Calculated properties

VASP (r2SCAN) with the Fermi model run on Ge:Ga (30 nm, 2×10¹⁹ cm⁻³) on Ge:P (1×10¹⁷ cm⁻³) after 550 °C/4000 s annealing finished: active surface doping concentration = 2.00 10¹⁹ cm⁻³